Crystal & Case & Method & Remark & Piezoelectric constant d31 [pm/V] & Piezoelectric constant d32 [pm/V] & Piezoelectric constant d15 [pm/V] & Piezoelectric constant d24 [pm/V] \\
\hline
Hf0.5Zr0.5O2:Ag (Pca2₁, 6.25% cation-site substitution, 4.69% of O sites vacant for charge balance) & fully relaxed, one Hf15Zr15Ag2O61 special quasirandom structure (SQS), single-domain, x_1 along the long axis and x_3 along P, with P referenced to fluorite & DFT (PBEsol) & not checked against measurements & 3.1 & -4.1 & 5.0 & 16.0 \\
polar orthorhombic (Pca21) ZrO2 with Eu on 12.5% of the cation sites and compensating vacancies on 3.12% of the O sites & stress-free, one quasi-random Zr28Eu4O62 cell, single domain, axis 1 the long one and 3 along the polarization as counted from fluorite & DFT (r2SCAN) & not checked against measurements; a more distorted form of the stress-free polar phase is lower & -0.1 & -2.6 & -0.3 & 12.1 \\
Hf0.25Zr0.75O2:Sc (Pca2₁, 12.5% cation-site substitution, 3.12% of O sites vacant for charge balance) & fully relaxed, one Zr21Hf7Sc4O62 special quasirandom structure (SQS), single-domain, x_1 along the long axis and x_3 along P, with P referenced to fluorite & DFT (LDA) & not checked against measurements; the polar phase is strongly distorted & 7.8 & -5.6 & 6.6 & 17.9 \\
Ba,Mo-codoped polar orthorhombic HfO2 (Pca2₁) with 3.12% Ba and 3.12% Mo on the cation sites & fully relaxed, one Hf30BaMoO64 special quasirandom structure (SQS), single-domain, x_1 along the long axis and x_3 along P, with P referenced to fluorite & hybrid DFT (HSE06) & not checked against measurements; uncertain, as one strain is very soft & -44.2 & -0.7 & -17.0 & 3.5 \\